Simulation summary

Ca8As5Br (space group I-4) | diffusion Monte Carlo on cohesion (with LDA's fixed nodes, against r²SCAN) | diffusion Monte Carlo correction to the cohesive energy: -0.19 eV per atom